LiNbO₃ in Pm, fluorine incorporated on the oxygen sublattice (2-fold site), 1-in-18 replacement by DFT-HSE06 (remark: doubtful: it includes the strain energy of another functional's geometry) → substitution energy -0.44 eV